Simulation summary

HSE06 on r2SCAN geometries run on amorphous InGaZnO4 of low density (4.75 g/cm³), O atom (bonded to 2 In and 1 Ga; 3.90 Å from the defect) at an O vacancy (charge +2; the missing O was bonded to 3 In; nearest metals In at 2.4 Å, In at 2.6 Å, In at 2.9 Å, Zn at 3.1 Å and In at 4.0 Å) (remark: such values missed their lab check; a learned potential made the glass) finished: C_Q (e²qQ/h) of ¹⁷O = 4.37 MHz